Compound, System, Theory, Remark, Computed bandgap energy (counting any defect levels) [eV]
"O-deficient, Al-doped monoclinic Hf0.5Zr0.5O2 (P21/c), 6.25% of cation sites holding Al and 1.56% of O sites empty for charge neutrality", "clamped to the polar phase's (111) plane at +3% biaxial strain, in its own lowest orientation, one quasi-random Hf15Zr15Al2O63 cell", GGA-PBEsol, not checked against measurements, 3.86